| formula | symmetry | system | method | remark | isotropic ³¹P hyperfine coupling constant [MHz] | anisotropic part of the ³¹P hyperfine tensor, (A∥ − a_iso)/2 [MHz] |
|---|---|---|---|---|---|---|
| zinc-blende GaP | F-43m | Si on Ga's site next to a vacancy of Ga, charge +1, spin 3/2, about Cs symmetry, nucleus: P with 3 Ga at 2.34 to 2.37 Å, 3.92 Å from the atom with the most spin, mean of 2 alike | r²SCAN on HSE06 geometries | the ground state is unsure; the isotropic part lacks core polarization | 154 | 62.2 |